First-principles data

Nb<sub>3</sub>N<sub>2</sub> in No. 167; Boltzmann equation in r2SCAN; off-diagonal share of the lattice thermal conductivity at 300 K from r2SCAN Boltzmann transport: 0.18 %; mean relative phonon linewidth at 300 K (r2SCAN): 0.2 %